Calculated properties

HISS gives Cl on O's site in amorphous InGaZnO4 of low density (5.53 g/cm³) (at an O site originally bonded to In at 2.14 Å, In at 2.18 Å, In at 2.25 Å, In at 2.26 Å) (remark: a learned potential made the glass; not checked against measurements; one site in one model; the ion has left its site, so it's more like an interstitial near a neutral vacancy) a (+/−) defect level below the bottom of the conduction band of -0.26 eV.